Simulation summary

| Crystal | Space group | System | Method | Remark | Result |
|---|---|---|---|---|---|
| AgCaAs (11$\bar{2}$0) surface | #189 | 2 Ca termination above Ca | r2SCAN meta-GGA | - | work function 2.19 eV |
| Ga$_2$SrGe$_2$O$_8$ | #14 | Sr monovacancy (V$_{\mathrm{Sr}}$), at the defect's most favorable μ limit | r²SCAN with HSE06 band edges | further charges may be stable | formation energy with Fermi level at valence band top (charge +2) 4.83 eV; formation energy with Fermi level at valence band top (charge +1) 5.52 eV; formation energy with Fermi level at valence band top (charge 0) 6.35 eV; formation energy with Fermi level at valence band top (charge -1) 6.79 eV; formation energy with Fermi level at valence band top (charge -2) 9.08 eV |
| TiAl$_2$Ca$_3$O$_8$ (100) surface | #4 | a half layer of O termination above 2 O, from the bulk band edges | HSE06 hybrid DFT | - | ionization energy 7.16 eV |
| monoclinic hafnium(IV) oxide | #14 | La-Sc pair (La$_{\mathrm{Hf}}$–Sc$_{\mathrm{Hf}}$) | HSE06 hybrid DFT | the host may rearrange around La_Hf–Sc_Hf(+1); a lower state of La_Hf–Sc_Hf(+1) may be missing; shallow levels aren't counted | highest stable charge 1 e |
| Cu$_4$Zr$_3$Ge$_2$ | #189 | neutral Cu monovacancy (V$_{\mathrm{Cu}}$), under Cu-rich growth conditions, 1a site at x = 0, y = 0, z = 0 | r2SCAN meta-GGA | - | formation energy 1.08 eV |
| scheelite-type calcium molybdenum oxide | - | Cl incorporated on the O sublattice (Cl$_{\mathrm{O}}$) | r²SCAN with HSE06 band edges | further charges may be stable | zero phonon line (hole capture at charge 0) 3.23 eV; relaxation energy (hole capture at charge 0) 0.77 eV; mean phonon energy (hole capture at charge 0) 81 meV; lower bound on the Huang Rhys factor (hole capture at charge 0) 9.5; classical barrier to nonradiative capture (hole capture at charge 0) 1.95 eV; emission peak if radiative (hole capture at charge 0) 2.46 eV |
| SnGa$_2$MgAs$_4$ | #121 | Sb incorporated on the Sn sublattice (Sb$_{\mathrm{Sn}}$), at the defect's most favorable μ limit | r²SCAN+rVV10 with HSE06 band edges | - | formation energy with Fermi level at valence band top (charge +1) 0.06 eV; formation energy with Fermi level at valence band top (charge 0) 1.20 eV; formation energy with Fermi level at valence band top (charge -1) 2.68 eV |
| alpha-aluminium trifluoride | #167 | Ta interstitial (Ta$_{\mathrm{i}}$) | HSE06 hybrid DFT | - | transition level above valence band (+1/0) 8.19 eV; transition level below conduction band (+1/0) 2.33 eV; transition level above valence band (0/-1) 9.13 eV; transition level below conduction band (0/-1) 1.39 eV; transition level above valence band (-1/-2) 9.35 eV; transition level below conduction band (-1/-2) 1.17 eV |
| orthorhombic OsB2 | Pmmn | (010) surface, ending in half a plane of Os over B | r2SCAN meta-GGA | - | outer atoms move out from slab middle (Os) -0.35 Å |
| YF3 | - | neutral F vacancy (on the site with bonds of Y 2.29, Y 2.30, Y 2.30 Å), orthorhombic, charge 0, unpaired electrons: 1 | RPA+ on HSE06's orbitals | not checked against measurements | formation energy (against half a free F2 molecule) 7.02 eV |
| ZnSi$_{0.5}$Ge$_{0.5}$As$_2$ | #122 | statistically disordered mixed crystal | r2SCAN meta-GGA | - | volume 22.0 Å³ per atom |
| Ga$_2$Rh$_2$ScLa (10$\bar{1}$0) surface | #164 | a half layer of LaSc termination above RhGa | r2SCAN meta-GGA | - | mean surface energy 1.60 J/m²; mean tensile surface stress averaged over directions 0.9 N/m |
| TaTlS$_3$ (101) surface | #62 | Tl (out of TlS$_2$) termination above S, Tl, 2 S (out of TlS$_2$) and Ta, from the bulk band edges | HSE06 hybrid DFT | - | ionization energy 4.82 eV |
| PdZnLa$_2$O$_6$ | #14 | Pm incorporated on the La sublattice (Pm$_{\mathrm{La}}$), in equilibrium with the host's decomposition products | r²SCAN with HSE06 band edges | - | formation energy with Fermi level in mid gap 0.12 eV |
| C-type scandium sesquioxide | - | Si-vacancy pair (Si$_{\mathrm{Sc}}$–V$_{\mathrm{Sc}}$) | r2SCAN meta-GGA | the host may rearrange around Si_Sc–v_Sc(+1) | metastable transition level above valence band (+1/0) 1.10 eV |
| IrTa$_3$Zr$_2$ (10$\bar{1}$0) surface | #194 | a half layer of Ir termination above 2 Ta | r2SCAN meta-GGA | - | work function 4.41 eV |
| hexagonal trirubidium antimonide | #194 | Sn incorporated on the Sb sublattice (Sn$_{\mathrm{Sb}}$) | r²SCAN+rVV10 with HSE06 band edges | - | unpaired electrons (charge +1) 2; unpaired electrons (charge 0) 1 |
| LiTaF$_6$ (lithium hexafluorotantalate) | #148 | Li monovacancy (V$_{\mathrm{Li}}$) | r²SCAN with HSE06 band edges | - | zero phonon line (electron capture at charge 0) 7.08 eV; relaxation energy (electron capture at charge 0) 2.56 eV; mean phonon energy (electron capture at charge 0) 57 meV; lower bound on the Huang Rhys factor (electron capture at charge 0) 45.2; classical barrier to nonradiative capture (electron capture at charge 0) 1.99 eV; emission peak if radiative (electron capture at charge 0) 4.52 eV |
| tolovkite (IrSbS) | P213 | (110) surface, ending in S over Ir | r2SCAN meta-GGA | - | outer atoms move out from slab middle (S) -0.24 Å |
| hexagonal magnesium boronitride | - | B antisite on the N site (B$_{\mathrm{N}}$), at (0, 0, 0.08), Wyckoff 4e, for the growth condition that minimizes the defect's E$_f$ | r²SCAN with HSE06 band edges | further charges may be stable | formation energy with Fermi level in mid gap 3.60 eV |
| Mo$_4$ThRb$_4$O$_{16}$ | #15 | Rb antisite on the Th site (Rb$_{\mathrm{Th}}$) | r²SCAN with HSE06 band edges | - | transition level above valence band (+1/0) 1.47 eV; transition level below conduction band (+1/0) 3.67 eV; transition level above valence band (0/-1) 1.52 eV; transition level below conduction band (0/-1) 3.62 eV; transition level above valence band (-2/-3) 2.28 eV; transition level below conduction band (-2/-3) 2.87 eV |
| rhombohedral AlBiO$_3$ | - | O monovacancy (V$_{\mathrm{O}}$) | r²SCAN with HSE06 band edges | - | emission width at 300 K (hole capture at charge 0) 0.57 eV |
| hexagonal GaTe | P63/mmc | F on Te's site | r²SCAN+rVV10 with HSE06 band edges | - | zero phonon line (electron capture at charge 0) 0.72 eV; relaxation energy (electron capture at charge 0) 0.75 eV |
| GaN (gallium mononitride) | - | Cd-P pair (Cd$_{\mathrm{Ga}}$–P$_{\mathrm{N}}$) | r2SCAN meta-GGA | Cd_Ga–P_N can rearrange into a lower defect | binding energy (positive if they attract) (Cd_Ga(0) + P_N(0) → Cd_Ga–P_N(0)) 0.46 eV; binding energy (positive if they attract) (Cd_Ga(-1) + P_N(0) → Cd_Ga–P_N(-1)) -0.19 eV |